Ce2O2S [P-3m1] by TM -> theoretical Eg 0.00 eV